PBEsol run on trigonal GaAlSb2 (P3m1) finished: calculated density = 4.878 g/cm³, mean NN distance = 2.656 Å, length of lattice vector a = 4.329 Å, unit-cell parameter c = 7.135 Å, average of the 4 shortest interatomic distances from the Sb site = 2.659 Å